Simulation summary

| crystal | system | theory | remark | result |
|---|---|---|---|---|
| baddeleyite-type HfO2 | N_O defect, on the O site with 3 Hf neighbours at a mean 2.08 Å, net spin 1 μB at charge 0 and 0 μB at charge -1, in a metastable form at charge -1 | DD-r2SCAN | one charge is never the lowest (negative U); the host also self-traps holes; such barriers missed their lab check, and real ones can be far lower | Marcus hole-capture barrier, q = -1 0.45 eV |
| Si-I | Ge_i defect, net spin 0 μB at charge +2 and 1 μB at charge +1 | DD-r2SCAN | one charge is never the lowest (negative U); from an extrapolated curve; such barriers missed their lab check, and real ones can be far lower | activation barrier for capture of an electron at charge +2, Marcus model 0.04 eV; Marcus hole-capture barrier, q = +1 0.37 eV |